Relaxed structures from a DFT study of interstitial Ti at the 90° Shockley partial in Si (Fd-3m)

They can include metastable forms and reference structures, such as a clean host or a free molecule. Learned potentials proposed many of the starting structures, and made any amorphous part.

The defect in the dipole's cell (Si576Ti, charge +2, net moment 2 μB), relaxed in r2SCAN:
577
Lattice="18.8433 -18.9121 -0.0004 21.0148 18.9121 -0.0003 0 0 15.3992" pbc="T T T"
Si 16.46 -12.986 0.047
Si 23.083 -12.993 0.045
Si 18.675 -12.201 0.04
Si 25.255 -12.16 0.037
Si 11.932 -9.842 0.031
Si 14.172 -9.045 -0.001
Si 9.706 -5.783 0.046
Si 30.725 5.807 0.04
Si 32.956 6.672 0.048
Si 26.257 9.065 -0.002
Si 28.495 9.864 0.03
Si 15.172 12.165 0.034
Si 21.754 12.214 0.039
Si 17.344 13 0.043
Si 23.969 13.001 0.048
Si 21.008 -16.152 0.103
Si 16.563 -15.345 0.091
Si 7.475 -6.65 0.051
Si 9.694 -3.368 0.068
Si 31.785 -2.898 0.122
Si 5.067 -2.746 0.109
Si 35.368 2.762 0.101
Si 8.647 2.896 0.128
Si 30.739 3.393 0.058
Si 4.341 3.567 0.102
Si 17.247 15.352 0.099
Si 23.871 15.361 0.094
Si 19.422 16.162 0.102
Si 37.952 -0.393 0.19
Si 2.481 0.404 0.194
Si 35.698 0.407 0.249
Si 4.738 -0.391 0.262
Si 31.371 -0.614 0.506
Si 9.089 0.619 0.533
Si 29.091 -0.662 1.361
Si 11.359 0.629 1.422
Si 15.739 -0.397 1.688
Si 18 0.397 1.747
Si 24.69 0.417 1.689
Si 26.421 -3.578 1.809
Si 13.146 -3.472 1.822
Si 19.896 -3.545 1.824
Si 28.642 -2.921 1.798
Si 15.446 -2.741 1.816
Si 22.133 -2.74 1.814
Si 22.422 -0.393 1.753
Si 18.279 2.746 1.812
Si 24.98 2.759 1.81
Si 11.775 2.91 1.783
Si 27.274 3.497 1.795
Si 13.989 3.595 1.8
Si 20.513 3.556 1.817
Si 14.052 5.933 1.842
Si 15.296 -9.834 1.928
Si 21.946 -9.846 1.917
Si 28.52 -9.799 1.865
Si 17.528 -9.054 1.917
Si 24.143 -9.041 1.907
Si 30.74 -6.79 1.862
Si 17.558 -6.691 1.874
Si 24.161 -6.697 1.866
Si 13.085 -5.852 1.878
Si 19.791 -5.903 1.866
Si 26.364 -5.922 1.85
Si 20.626 5.914 1.863
Si 27.347 5.877 1.87
Si 16.257 6.704 1.863
Si 22.857 6.708 1.868
Si 9.685 6.796 1.859
Si 16.281 9.047 1.905
Si 22.896 9.071 1.915
Si 11.903 9.805 1.866
Si 18.476 9.855 1.915
Si 25.127 9.854 1.925
Si 17.699 -16.141 2.024
Si 19.895 -15.348 2.019
Si 13.099 -13.007 1.978
Si 19.787 -12.993 1.971
Si 15.326 -12.204 1.966
Si 21.985 -12.2 1.963
Si 10.818 -9.018 1.957
Si 10.827 -6.615 1.959
Si 32.92 -5.988 1.964
Si 6.318 -5.883 1.982
Si 32.868 -3.657 2.034
Si 6.244 -3.511 2.021
Si 34.994 -2.76 2.033
Si 8.466 -2.647 2.029
Si 31.978 2.673 2.012
Si 5.438 2.768 2.038
Si 34.198 3.534 2.014
Si 7.567 3.659 2.041
Si 7.507 5.991 1.968
Si 29.605 6.641 1.953
Si 29.613 9.044 1.956
Si 18.443 12.208 1.962
Si 25.106 12.224 1.967
Si 20.639 13.005 1.97
Si 20.536 15.36 2.019
Si 22.732 16.153 2.026
Si 1.412 -0.399 2.113
Si 39.02 0.412 2.109
Si 34.639 -0.412 2.196
Si 5.804 0.422 2.211
Si 8.085 -0.31 2.393
Si 32.367 0.339 2.357
Si 12.372 -0.304 3.417
Si 28.179 0.31 3.357
Si 25.73 -0.412 3.602
Si 14.666 0.406 3.588
Si 29.661 -3.753 3.744
Si 16.546 -3.54 3.747
Si 23.188 -3.544 3.742
Si 18.808 -2.754 3.743
Si 25.41 -2.752 3.744
Si 12.024 -2.645 3.739
Si 19.069 -0.403 3.68
Si 21.324 0.42 3.661
Si 14.995 2.749 3.717
Si 28.466 2.712 3.686
Si 21.594 2.768 3.742
Si 17.216 3.541 3.74
Si 23.852 3.565 3.719
Si 10.772 3.757 3.733
Si 18.637 -9.843 3.847
Si 25.225 -9.827 3.837
Si 20.852 -9.053 3.837
Si 27.422 -9.053 3.792
Si 14.174 -9.043 3.849
Si 14.197 -6.664 3.807
Si 20.879 -6.696 3.796
Si 27.425 -6.732 3.773
Si 29.646 -6.06 3.778
Si 16.452 -5.902 3.794
Si 23.095 -5.899 3.787
Si 17.321 5.897 3.783
Si 23.961 5.926 3.791
Si 10.778 6.062 3.772
Si 12.997 6.737 3.771
Si 19.534 6.703 3.793
Si 26.215 6.689 3.787
Si 13.002 9.057 3.792
Si 19.569 9.061 3.835
Si 26.255 9.071 3.847
Si 15.198 9.833 3.835
Si 21.783 9.855 3.845
Si 16.563 -15.346 3.941
Si 16.459 -12.987 3.898
Si 23.083 -12.993 3.895
Si 18.674 -12.202 3.89
Si 25.256 -12.161 3.887
Si 11.934 -9.838 3.881
Si 7.475 -6.649 3.901
Si 9.706 -5.784 3.896
Si 9.694 -3.368 3.918
Si 30.782 3.409 3.916
Si 30.734 5.82 3.889
Si 32.965 6.678 3.899
Si 28.496 9.865 3.879
Si 15.172 12.167 3.885
Si 21.754 12.215 3.889
Si 17.344 13.001 3.893
Si 23.968 13.001 3.898
Si 17.247 15.353 3.949
Si 23.871 15.361 3.944
Si 21.008 -16.152 3.953
Si 31.787 -2.89 3.967
Si 5.067 -2.746 3.959
Si 37.951 -0.393 4.04
Si 2.481 0.404 4.045
Si 35.368 2.761 3.953
Si 8.647 2.897 3.978
Si 4.341 3.567 3.952
Si 19.422 16.162 3.952
Si 4.738 -0.391 4.112
Si 35.696 0.406 4.101
Si 31.364 -0.601 4.33
Si 9.089 0.619 4.383
Si 29.142 -0.651 5.309
Si 11.359 0.629 5.272
Ti 27.022 1.072 5.448
Si 15.739 -0.396 5.538
Si 28.654 -2.919 5.649
Si 22.309 -0.425 5.606
Si 18.002 0.398 5.601
Si 24.546 0.397 5.572
Si 11.775 2.91 5.633
Si 13.989 3.596 5.65
Si 28.52 -9.8 5.715
Si 30.742 -6.794 5.712
Si 17.552 -6.697 5.725
Si 24.163 -6.699 5.717
Si 13.085 -5.852 5.728
Si 19.785 -5.913 5.717
Si 26.371 -5.936 5.697
Si 19.877 -3.556 5.676
Si 26.437 -3.597 5.661
Si 13.146 -3.472 5.672
Si 22.119 -2.775 5.668
Si 15.447 -2.741 5.667
Si 18.28 2.746 5.662
Si 24.903 2.774 5.66
Si 20.514 3.558 5.673
Si 27.323 3.571 5.669
Si 14.052 5.933 5.691
Si 20.624 5.916 5.714
Si 27.333 5.94 5.729
Si 16.256 6.704 5.713
Si 22.856 6.709 5.723
Si 9.685 6.796 5.709
Si 11.904 9.802 5.715
Si 13.097 -13.011 5.831
Si 19.787 -12.994 5.821
Si 15.324 -12.207 5.817
Si 21.985 -12.2 5.813
Si 15.294 -9.837 5.779
Si 21.946 -9.846 5.768
Si 17.526 -9.058 5.767
Si 10.819 -9.02 5.808
Si 24.143 -9.043 5.757
Si 10.826 -6.615 5.81
Si 32.918 -5.984 5.814
Si 6.318 -5.883 5.832
Si 7.507 5.99 5.818
Si 29.616 6.642 5.808
Si 16.281 9.047 5.755
Si 29.611 9.048 5.808
Si 22.896 9.071 5.766
Si 18.476 9.855 5.766
Si 25.127 9.853 5.778
Si 18.442 12.209 5.812
Si 25.106 12.224 5.817
Si 20.639 13.005 5.82
Si 17.698 -16.141 5.875
Si 19.895 -15.349 5.87
Si 32.864 -3.651 5.884
Si 6.244 -3.511 5.871
Si 34.993 -2.761 5.884
Si 8.466 -2.647 5.879
Si 31.982 2.661 5.875
Si 5.438 2.768 5.888
Si 34.199 3.531 5.867
Si 7.567 3.659 5.89
Si 20.535 15.36 5.869
Si 22.732 16.153 5.876
Si 1.411 -0.399 5.963
Si 34.63 -0.415 6.047
Si 39.017 0.411 5.961
Si 5.805 0.422 6.061
Si 8.085 -0.31 6.242
Si 32.346 0.322 6.213
Si 12.372 -0.303 7.267
Si 28.116 0.243 7.429
Si 14.666 0.406 7.439
Si 19.064 -0.405 7.535
Si 25.708 -0.42 7.471
Si 27.421 -9.056 7.643
Si 20.877 -6.697 7.647
Si 27.425 -6.736 7.627
Si 29.646 -6.068 7.628
Si 16.45 -5.904 7.645
Si 23.093 -5.901 7.638
Si 29.661 -3.765 7.596
Si 16.544 -3.542 7.599
Si 23.187 -3.546 7.602
Si 18.806 -2.755 7.601
Si 25.41 -2.762 7.567
Si 12.024 -2.645 7.59
Si 21.317 0.418 7.559
Si 14.995 2.749 7.567
Si 28.423 2.666 7.607
Si 21.596 2.767 7.595
Si 17.216 3.541 7.591
Si 23.857 3.56 7.623
Si 10.773 3.757 7.583
Si 17.321 5.897 7.633
Si 23.962 5.924 7.644
Si 10.779 6.062 7.622
Si 12.998 6.737 7.621
Si 19.534 6.703 7.645
Si 13.003 9.056 7.642
Si 16.458 -12.988 7.748
Si 23.082 -12.994 7.745
Si 18.673 -12.203 7.74
Si 25.255 -12.162 7.736
Si 11.931 -9.844 7.733
Si 18.636 -9.844 7.698
Si 25.225 -9.829 7.687
Si 20.851 -9.054 7.688
Si 14.171 -9.047 7.7
Si 14.195 -6.666 7.658
Si 9.706 -5.784 7.747
Si 30.724 5.805 7.748
Si 26.213 6.691 7.677
Si 32.957 6.669 7.75
Si 19.569 9.061 7.686
Si 26.255 9.073 7.7
Si 15.198 9.834 7.685
Si 21.783 9.855 7.697
Si 28.496 9.865 7.734
Si 15.171 12.168 7.734
Si 21.753 12.215 7.739
Si 17.343 13 7.743
Si 23.968 13.001 7.748
Si 21.008 -16.152 7.803
Si 16.562 -15.347 7.792
Si 7.475 -6.649 7.752
Si 9.695 -3.368 7.768
Si 31.783 -2.893 7.823
Si 5.067 -2.747 7.809
Si 35.366 2.759 7.807
Si 8.647 2.896 7.828
Si 30.755 3.388 7.758
Si 4.341 3.567 7.802
Si 17.246 15.352 7.8
Si 23.871 15.361 7.793
Si 19.421 16.162 7.802
Si 37.946 -0.394 7.89
Si 2.481 0.403 7.895
Si 4.738 -0.392 7.962
Si 35.688 0.404 7.953
Si 31.348 -0.611 8.205
Si 9.09 0.618 8.233
Si 11.36 0.629 9.123
Si 29.117 -0.667 9.253
Si 15.738 -0.397 9.389
Si 24.656 0.418 9.409
Si 26.364 -5.932 9.544
Si 26.419 -3.591 9.512
Si 13.146 -3.473 9.523
Si 19.893 -3.546 9.529
Si 28.644 -2.947 9.501
Si 15.446 -2.742 9.518
Si 22.128 -2.741 9.522
Si 22.4 -0.393 9.464
Si 17.999 0.397 9.457
Si 18.28 2.745 9.513
Si 24.971 2.756 9.528
Si 11.775 2.91 9.483
Si 27.266 3.491 9.525
Si 13.99 3.595 9.501
Si 20.515 3.555 9.529
Si 14.052 5.933 9.541
Si 15.294 -9.837 9.629
Si 21.945 -9.848 9.618
Si 28.52 -9.801 9.566
Si 17.526 -9.056 9.617
Si 24.141 -9.044 9.607
Si 30.742 -6.796 9.564
Si 17.556 -6.693 9.575
Si 24.16 -6.701 9.568
Si 13.084 -5.853 9.579
Si 19.789 -5.905 9.567
Si 20.625 5.913 9.565
Si 27.343 5.872 9.582
Si 16.257 6.703 9.563
Si 22.857 6.707 9.578
Si 9.685 6.795 9.559
Si 16.281 9.047 9.604
Si 22.896 9.07 9.616
Si 11.904 9.801 9.566
Si 18.476 9.854 9.616
Si 25.127 9.854 9.632
Si 17.698 -16.142 9.725
Si 19.894 -15.349 9.72
Si 13.094 -13.013 9.681
Si 19.787 -12.994 9.671
Si 15.322 -12.207 9.667
Si 21.984 -12.201 9.663
Si 10.816 -9.021 9.659
Si 10.826 -6.617 9.66
Si 32.918 -5.985 9.664
Si 6.318 -5.883 9.682
Si 32.863 -3.653 9.738
Si 6.245 -3.511 9.721
Si 34.991 -2.761 9.734
Si 8.466 -2.647 9.729
Si 31.966 2.66 9.728
Si 5.438 2.768 9.737
Si 34.188 3.528 9.716
Si 7.567 3.659 9.74
Si 7.507 5.99 9.668
Si 29.6 6.636 9.66
Si 29.611 9.041 9.659
Si 18.442 12.208 9.662
Si 25.106 12.224 9.668
Si 20.639 13.004 9.67
Si 20.535 15.36 9.719
Si 22.732 16.153 9.726
Si 1.41 -0.4 9.812
Si 39.016 0.41 9.809
Si 34.624 -0.415 9.9
Si 5.805 0.422 9.91
Si 8.085 -0.31 10.092
Si 32.342 0.322 10.077
Si 12.373 -0.304 11.117
Si 28.027 0.325 11.165
Si 25.741 -0.402 11.301
Si 14.667 0.406 11.291
Si 16.547 -3.54 11.449
Si 23.196 -3.536 11.449
Si 18.808 -2.752 11.448
Si 25.415 -2.743 11.428
Si 12.024 -2.645 11.44
Si 19.076 -0.402 11.385
Si 21.329 0.412 11.392
Si 14.996 2.749 11.417
Si 28.407 2.664 11.437
Si 21.604 2.762 11.447
Si 17.217 3.54 11.442
Si 10.772 3.758 11.434
Si 18.637 -9.843 11.547
Si 25.224 -9.829 11.537
Si 20.852 -9.052 11.537
Si 27.42 -9.054 11.492
Si 14.17 -9.046 11.549
Si 14.196 -6.666 11.508
Si 20.881 -6.694 11.497
Si 27.422 -6.733 11.474
Si 29.645 -6.071 11.479
Si 16.451 -5.902 11.495
Si 23.095 -5.892 11.487
Si 29.658 -3.769 11.453
Si 23.863 3.556 11.454
Si 17.322 5.897 11.483
Si 23.969 5.918 11.494
Si 10.778 6.063 11.473
Si 12.997 6.737 11.471
Si 19.535 6.701 11.495
Si 26.223 6.683 11.509
Si 13.002 9.057 11.493
Si 19.57 9.06 11.535
Si 26.256 9.064 11.549
Si 15.198 9.833 11.534
Si 21.784 9.854 11.547
Si 16.559 -15.347 11.641
Si 16.458 -12.988 11.598
Si 23.082 -12.994 11.594
Si 18.673 -12.202 11.59
Si 25.255 -12.162 11.586
Si 11.931 -9.844 11.582
Si 7.475 -6.65 11.601
Si 9.706 -5.784 11.597
Si 9.695 -3.369 11.618
Si 30.736 3.388 11.613
Si 30.723 5.803 11.595
Si 32.954 6.67 11.6
Si 28.495 9.863 11.582
Si 15.171 12.166 11.584
Si 21.754 12.214 11.589
Si 17.343 13 11.593
Si 23.968 13.001 11.599
Si 17.245 15.352 11.65
Si 23.871 15.36 11.643
Si 21.008 -16.152 11.652
Si 31.78 -2.892 11.674
Si 5.067 -2.747 11.659
Si 37.947 -0.394 11.74
Si 2.481 0.403 11.743
Si 35.363 2.76 11.655
Si 8.647 2.896 11.678
Si 4.341 3.567 11.652
Si 19.421 16.162 11.652
Si 4.738 -0.392 11.811
Si 35.69 0.404 11.802
Si 31.337 -0.613 12.069
Si 9.089 0.619 12.082
Si 29.074 -0.626 12.987
Si 11.359 0.629 12.972
Si 15.743 -0.396 13.24
Si 24.666 0.412 13.246
Si 28.645 -2.906 13.341
Si 22.409 -0.388 13.305
Si 18.006 0.396 13.304
Si 11.775 2.91 13.332
Si 13.989 3.596 13.35
Si 28.518 -9.797 13.416
Si 30.741 -6.795 13.415
Si 17.557 -6.692 13.424
Si 24.162 -6.697 13.416
Si 13.085 -5.852 13.428
Si 19.79 -5.902 13.416
Si 26.367 -5.929 13.395
Si 26.431 -3.591 13.357
Si 13.147 -3.472 13.372
Si 19.895 -3.544 13.376
Si 15.447 -2.741 13.367
Si 22.13 -2.737 13.367
Si 18.284 2.745 13.363
Si 24.973 2.755 13.366
Si 27.272 3.493 13.364
Si 20.519 3.553 13.375
Si 14.052 5.933 13.391
Si 20.629 5.912 13.415
Si 27.342 5.872 13.426
Si 16.256 6.703 13.412
Si 22.86 6.705 13.424
Si 9.684 6.798 13.41
Si 11.903 9.801 13.417
Si 13.096 -13.011 13.529
Si 19.787 -12.993 13.52
Si 15.323 -12.206 13.516
Si 21.985 -12.2 13.513
Si 15.295 -9.836 13.478
Si 21.946 -9.846 13.467
Si 17.527 -9.054 13.467
Si 10.816 -9.02 13.507
Si 24.142 -9.041 13.457
Si 10.827 -6.616 13.509
Si 32.918 -5.988 13.514
Si 6.318 -5.883 13.531
Si 7.507 5.99 13.518
Si 29.599 6.638 13.506
Si 16.281 9.047 13.454
Si 29.612 9.041 13.507
Si 22.898 9.068 13.466
Si 18.476 9.854 13.465
Si 25.129 9.852 13.478
Si 18.443 12.208 13.511
Si 25.107 12.222 13.517
Si 20.639 13.004 13.52
Si 17.698 -16.141 13.573
Si 19.895 -15.348 13.569
Si 32.864 -3.657 13.583
Si 6.244 -3.511 13.571
Si 34.991 -2.761 13.584
Si 8.465 -2.647 13.579
Si 31.968 2.665 13.571
Si 5.438 2.768 13.587
Si 34.188 3.53 13.565
Si 7.567 3.659 13.59
Si 20.536 15.36 13.568
Si 22.732 16.153 13.575
Si 1.412 -0.399 13.661
Si 39.019 0.412 13.658
Si 34.631 -0.414 13.751
Si 5.805 0.422 13.76
Si 8.085 -0.31 13.942
Si 32.354 0.328 13.917
Si 12.372 -0.304 14.967
Si 28.04 0.328 14.96
Si 25.755 -0.402 15.136
Si 14.665 0.406 15.138
Si 19.083 -0.401 15.235
Si 21.34 0.411 15.236
Si 27.419 -9.049 15.344
Si 20.882 -6.693 15.345
Si 27.421 -6.726 15.327
Si 29.643 -6.059 15.327
Si 16.452 -5.902 15.344
Si 23.096 -5.891 15.335
Si 29.654 -3.753 15.289
Si 16.549 -3.539 15.298
Si 23.198 -3.535 15.292
Si 18.81 -2.751 15.296
Si 25.418 -2.741 15.27
Si 12.023 -2.645 15.289
Si 14.995 2.749 15.266
Si 28.412 2.666 15.273
Si 21.608 2.761 15.295
Si 17.216 3.541 15.289
Si 23.868 3.555 15.293
Si 10.772 3.757 15.283
Si 17.321 5.897 15.332
Si 23.971 5.917 15.343
Si 10.778 6.062 15.322
Si 12.997 6.737 15.321
Si 19.534 6.702 15.342
Si 13.002 9.057 15.343
Si 18.638 -9.842 15.396
Si 25.224 -9.827 15.386
Si 20.853 -9.051 15.387
Si 14.197 -6.665 15.357
Si 26.224 6.684 15.352
Si 19.57 9.06 15.385
Si 15.198 9.832 15.384
Si 21.784 9.855 15.394
